DFT results

At the r²SCAN+rVV10 level, Mg-terminated cubic perovskite-type KMgF3(001) covered by Pb(111) shows an interfacial separation of 3.23 angstrom.

At the r²SCAN+rVV10 with HSE06 band edges level, the FeNi(001) [P4/mmm]/MgS(100) [Fm-3m] contact (remark: this method failed a lab check: a barrier's change between two metals on one substrate) shows a Schottky barrier Φn of 0.386 eV and a Schottky barrier Φp of 3.45 eV.

At the r²SCAN+rVV10 with HSE06 band edges level, the In(101) [I4/mmm]/CuAlO2(01-12) [R-3m] contact (remark: this method failed a lab check: a barrier's change between two metals on one substrate) shows a Schottky barrier Φn of 1.21 eV and a Schottky barrier Φp of 2.29 eV.

According to r²SCAN+rVV10 with HSE06 band edges, the Fe3Si(110) [Fm-3m]/GdScO3(100) [Pnma] contact (remark: this method failed a lab check: a barrier's change between two metals on one substrate; 4f levels left out) has a Schottky barrier Φn of 2.46 eV and a Schottky barrier Φp of 3.82 eV.

According to r²SCAN+rVV10 with HSE06 band edges, the 2D heterostructure MoSeTe/HfS2 (remark: unreliable, as it has next to no gap) has an electron barrier from the bottom layer into the top layer of 1.33 eV.

At the DFT (r2SCAN) level, Al3 Cu2 (P-3m1) shows a shear modulus G of 65 GPa and a Young's modulus of 165 GPa.

According to r²SCAN+rVV10 with HSE06 band edges, an IrF3(0001) [R-3c]/BAs(110) [F-43m] heterostructure has a hole barrier from the film into the substrate of -0.855 eV and an electron barrier from the substrate into the film of 0.621 eV.

According to r²SCAN+rVV10, HfO2(001) [Pbca]/Al2O3(01-12) [R-3c] has an interface separation energy of 3.03 J/m², a minimum atom–atom distance between film and substrate of 1.78 angstrom and an interface dipole potential step ΔV of 1.12 eV.

According to r²SCAN+rVV10, Fm-3m ZrB12(111) on Fm-3m HfO2(111), fit 3 has a minimum atom–atom distance between film and substrate of 1.47 angstrom and an interface dipole potential step ΔV of 1.62 eV.

According to r²SCAN+rVV10, Cs2Se3(010) [Cmc2_1]/GaAs(110) [F-43m], lattice match 4 has an interface separation energy of 0.203 J/m², a minimum atom–atom distance between film and substrate of 3.75 angstrom and an interface dipole potential step ΔV of -1.12 eV.

At the r²SCAN+rVV10 level, Tb(0001) [P6_3/mmc]/ZnO(10-10) [P6_3mc] shows a minimum atom–atom distance between film and substrate of 2.32 angstrom and an interface dipole potential step ΔV of -0.706 eV.

At the r²SCAN+rVV10 level, ZrMo2(110) [Fd-3m]/NbSb2(20-1) [C2/m] shows an interface separation energy of 3.20 J/m², a minimum atom–atom distance between film and substrate of 2.72 angstrom and a contact potential difference Φ(film) − Φ(substrate) of -0.812 eV.